First-principles data

Calculations on gaseous Nb(SH)⁻ (quartet, anion of: (sulfanyl)niobium) with r2SCAN-D4//ωB97X-D3(BJ) (remark: a ground state's spin is unsure) yield an electronic energy of the sextet relative to the quartet of -0.22 eV.

Calculations on gaseous FeO(OH)2⁺ (quartet, cation of: dihydroxooxoiron) with r2SCAN-D4//ωB97X-D3(BJ) (remark: a ground state's spin is unsure) yield an electronic energy of the sextet relative to the quartet of 0.48 eV.

Calculations on gaseous OsI3 (name: osmium triiodide) with PBE0-D3(BJ)//ωB97X-D3(BJ) yield an electronic energy of the sextet relative to the quartet of 0.27 eV and an electronic energy of the doublet relative to the quartet of 0.51 eV.